DFT results

SiH2I2 adsorbed on Ni-terminated δ-Ni2Si(100) (axes b < a < c) precovered with 22.9 Ni per nm², 1.05 nm² cell by rev-vdW-DF2 (remark: it may split as it lands) => shortest I–Ni bond length between adsorbate and surface 2.58 Å, I–Si bond length in the adsorbate 2.54 Å, longest Si–H bond in the adsorbed species 1.50 Å